Computed values

Calculations on orthorhombic aluminum antimonate (AlSbO₄) (space group Cmmm, #65) with DFT-r2SCAN yield a V/N of 10.2 Å³ per atom. With DFT-r2SCAN, we obtain for B5C36N5 (space group P1) a V/N of 9.3 Å³ per atom.